DFT results

A-type yttria (P3̄m1, No. 164) was studied in r2SCAN, where its εs equals 18.7. Experimentally, Y2O3 (cubic, Ia-3) has a static permittivity of 15.